{"compound": "Ta2Ti3Mn", "space_group": "#166", "method": "DFT (PBEsol)", "energy of formation [eV/atom]": -0.08}
{"compound": "Ba4SSe3", "space_group": "#47", "method": "DFT (r2SCAN)", "energy of formation [eV/atom]": -2.40}
{"compound": "Ti3S2Se4", "space_group": "#164", "method": "DFT (r2SCAN)", "remark": "doubtful: it includes the strain energy of another functional's geometry", "energy of formation [eV/atom]": -1.37}
{"compound": "ScPdIn", "space_group": "#63", "method": "DFT-LDA", "energy of formation [eV/atom]": -0.75}
{"compound": "RbAuF4", "space_group": "Immm", "method": "DFT (r2SCAN)", "energy of formation [eV/atom]": -1.95}
{"compound": "CaGeCl4", "space_group": "#12", "method": "DFT-LDA", "remark": "doubtful: it includes the strain energy of another functional's geometry", "energy of formation [eV/atom]": -1.77}
{"compound": "NbIrNiAl", "space_group": "#216", "method": "PET-OMat-S (machine-learned potential)", "energy of formation [eV/atom]": -0.53}
{"compound": "BeZn4Se2Te3", "space_group": "#8", "method": "r2SCAN+rVV10", "energy of formation [eV/atom]": -0.62}
{"compound": "HfZr2Nb6Mo3", "space_group": "#65", "method": "hybrid DFT (HSE06)", "energy of formation [eV/atom]": 0.00}
{"compound": "In4BN2Sb3", "space_group": "#160", "method": "PET-OMat-S (machine-learned potential)", "energy of formation [eV/atom]": 0.15}
{"compound": "CaAg2Se4", "space_group": "#88", "method": "PET-OMAD-S (machine-learned potential)", "energy of formation [eV/atom]": -0.49}
{"compound": "CoSF", "space_group": "#156", "method": "optB86b-vdW", "energy of formation [eV/atom]": -1.18}